| compound | space group | case | method | result |
|---|---|---|---|---|
| SnGeSb2SeTe4 | No. 8 | - | PET-OMat-S (machine-learned potential) | formation energy per atom -0.14 eV atom⁻¹ |
| face-centered cubic silver(111) surface | - | 9.6 Å thick layer | DFT-PBE | mean nearest-neighbor separation 2.911 Å; slab thickness between the outermost nuclei 7.114 Å; minimum nearest-neighbour distance 2.904 Å |
| Mo4FeCoB4 | No. 83 | - | DFT-PBE | formation energy per atom -0.44 eV atom⁻¹ |
| ilmenite-type magnesium metagermanate(0001) surface | No. 148 | 13.9 Å thick layer | DFT-r2SCAN | surface energy per unit area 1.14 J/m2 |